Computed values

## Tl₆Co₅Mn in #65, +2% biaxial strain in the (001) plane
r2SCAN meta-GGA results
magnetization M: 0.95 μB/atom

## LaRu2FeO6 in R3, +2.4% biaxial strain in the (0001) plane
OFR2 results
magnetization M: 0.52 μB/atom

## MnLiKCl₆ in #149
HSE06 hybrid DFT results
magnetization M: 0.33 μB/atom

## WFeO₄ in #2, on the lattice of CuWO4
HSE06 hybrid DFT results
magnetization M: 0.67 μB/atom